DFT results

[r²SCAN] amorphous oxide of In and Zn in the atomic ratio 1:2, Zn atom (neighbours O at 1.92, 1.96 and 2.06 Å; H at 1.63 Å; nearest metal Zn at 2.91 Å; 1.63 Å from the defect) at interstitial H (charge -1; as H on metal; nearest metals Zn at 1.6 Å, Zn at 1.8 Å, Zn at 2.3 Å, Zn at 3.1 Å and In at 3.3 Å) (remark: such values missed their lab check; a learned potential made the glass; usually not the lowest form at this charge; includes a lasting rearrangement of the glass): quadrupole coupling C_Q of ⁶⁷Zn = 24.0 MHz, field-gradient asymmetry η = 0.19